Q: What does harmonic transition-state theory on RPBE//rev-vdW-DF2 give for (CH$_{3}$)$_{3}$CNH$_{2}$(a) → (CH$_{3}$)$_{3}$CNH(a) + H(a) on the Al-terminated (110) face of Al$_{3}$Ta?
A: The base-10 logarithm of the forward reaction rate constant in s⁻¹ at 200 °C is 1.6, the base-10 logarithm of the forward reaction rate constant in s⁻¹ at 300 °C is 3.7, the base-10 logarithm of the forward reaction rate constant in s⁻¹ at 400 °C is 5.1, the log10(k$_{rev}$/s⁻¹) at 300 °C, per site at unit coverages is 2.9 and the log₁₀ of the surface reaction probability per collision from the gas phase at 300 °C is -10.4.

Q: What does harmonic transition-state theory on rev-vdW-DF2 give for the reaction H2* → 2 H* on Rh(111) precovered with 3.0 CH2CHCH2 per nm² (1.01 nm² cell) (remark: this method missed its lab check on clean surfaces' barriers; an adsorbed state may be short-lived; it may split as it lands)?
A: The base-10 logarithm of the forward reaction rate constant in s⁻¹ at 200 °C is 13.0, the base-10 logarithm of the forward reaction rate constant in s⁻¹ at 300 °C is 13.0 and the base-10 logarithm of the forward reaction rate constant in s⁻¹ at 400 °C is 12.9.